DFT results

*CHCHCHCHC → *CHCCHCHC + *H over Ru(101̄1) by optB88-vdW//rev-vdW-DF2 (remark: the same calculation in rev-vdW-DF2 missed its lab check; the saddle is mainly another motion than the bond's breaking) -> activation energy from the adsorbed reactant 0.80 eV
transfer of one H atom from adsorbed Cp to the Mo(321) surface to leave adsorbed cyclo[CCHCHCHCH] by rev-vdW-DF2 (remark: this method missed its lab check) -> activation energy from the adsorbed reactant 0.66 eV
splitting of surface-bound HfHN into surface-bound HfH and one nitrogen adatom on the hafnium/nitrogen-terminated (100) face of HfN by RPBE//rev-vdW-DF2 (remark: the program warned about an electronic state; the saddle has no imaginary mode on a rigid slab) -> activation energy from the adsorbed reactant 2.86 eV
reaction Mo((CH3)3CN)2(NH2)* → Mo((CH3)3CNH)((CH3)3CN)(NH)* on Mo/N-terminated β-Mo2N(001) by RPBE//rev-vdW-DF2 (remark: the program warned about an electronic state) -> activation energy from the adsorbed reactant 1.27 eV
CHCCHC* fragmentation step giving CCHC* + CH* on an Ir(111) slab by r2SCAN+rVV10//rev-vdW-DF2 (remark: the same calculation in rev-vdW-DF2 missed its lab check; a much lower path may exist) -> activation energy from the adsorbed reactant 1.34 eV
dissociation of adsorbed AlH(CH₃)₂I into AlH(CH₃)₂* and I* on Al-terminated Al₃Ta(110) by optB88-vdW//rev-vdW-DF2 (remark: the same calculation in rev-vdW-DF2 missed its lab check; the barrier may be too low, as DFT didn't follow the whole path) -> activation energy from the adsorbed reactant 0.59 eV
the reaction Al(C2H5)3Cl* → Al(C2H5)2Cl* + C2H5* on Al/Sc-terminated Al3Sc(111) by optB88-vdW//rev-vdW-DF2 (remark: the same calculation in rev-vdW-DF2 missed its lab check) -> activation energy from the adsorbed reactant 0.49 eV
surface reaction Ni(CO)₃_ads → Ni(CO)₂_ads + CO_ads at the Ni/Si-terminated (111) surface of NiSi by rev-vdW-DF2 (remark: this method missed its lab check) -> activation energy from the adsorbed reactant 0.00 eV
*CF₃C(O)CC(CF₃)O → *CF₂C(O)CC(CF₃)O + *F over Cu(111) by RPBE//rev-vdW-DF2 -> activation energy from the adsorbed reactant 1.16 eV
the reaction Ti(CH3)Cl* → Ti(CH3)* + Cl* on Si-terminated C49-TiSi2(021) (axes a < c < b) by rev-vdW-DF2 (remark: this method missed its lab check) -> activation energy from the adsorbed reactant 0.86 eV
NH* → H* + N* on Si-terminated tetragonal MoSi₂(112) by rev-vdW-DF2 (remark: this method missed its lab check) -> activation energy from the adsorbed reactant 1.28 eV
*CH₂C(O)O → *CHC(O)O + *H over Rh(111) by r2SCAN+rVV10//rev-vdW-DF2 (remark: the same calculation in rev-vdW-DF2 missed its lab check; the slab's lower magnetic state isn't used) -> activation energy from the adsorbed reactant 0.92 eV
the reaction IrCl(CO)2* → Ir(CO)2* + Cl* on Si-terminated IrSi(011) (axes b < a < c) by RPBE//rev-vdW-DF2 -> activation energy from the adsorbed reactant 0.73 eV
reaction star-C4* → CCC* + C* on Al/Rh-terminated RhAl(110), star-C4: three bare carbon atoms around a fourth by RPBE//rev-vdW-DF2 -> activation energy from the adsorbed reactant 0.84 eV
dissociation of adsorbed SiCl₃I into SiCl₂I* and Cl* on Si-terminated CoSi₂(111) by rev-vdW-DF2 (remark: this method missed its lab check) -> activation energy from the adsorbed reactant 1.09 eV, TS energy vs. gas-phase reactant 0.61 eV